Experimentally, Al0.5In0.5N (alloy, wurtzite, P63mc) has an optical gap of 2.56 eV (film, sputtered on sapphire, degenerate n-type 10^20-10^21 cm-3, Burstein-Moss shifted). PBE0@PBE predicts that AlInN2 in I-42d, tetragonal has a computed band gap of 3.0 eV.

r2SCAN meta-GGA predicts that Al3PAsSb in P3m1, trigonal (biaxially strained by -4.5% in the (0001) plane, cell otherwise fixed) has an avg. NN distance r_NN of 2.393 Å, a minimum distance from Al to its nearest neighbors of 2.337 Å and a maximum first-shell bond length around aluminum of 2.601 Å.